m-O2Zr, complex formed by a titanium dopant on a zirconium site and a lanthanum dopant on a zirconium site, defect charge -2, electron spin 1/2, point symmetry ~C1 by HSE06 hybrid DFT -> sum of La atomic spin populations 0.00 electrons, sum of O atomic spin populations 0.08 electrons, sum of Ti atomic spin populations 0.90 electrons, sum of Zr atomic spin populations 0.02 electrons
hexagonal La2O3, silicon dopant on a lanthanum site, net charge 0, electron spin 1/2, roughly Cs local symmetry by HSE06 hybrid DFT (remark: this charge is never the stable one; probably depends on the cell's size) -> sum of La atomic spin populations 0.54 electrons, sum of O atomic spin populations 0.46 electrons, sum of Si atomic spin populations 0.00 electrons